Task: estimate the PBE result for TaW₃GeSi₇ (Cm) (under uniaxial strain of +4.5% in the [010] direction) (remark: doubtful: the average over energy may be far from the value at the Fermi level itself, and can even change the other way).
Answer: density of states within about 0.4 eV of the Fermi level 0.214 states/eV per atom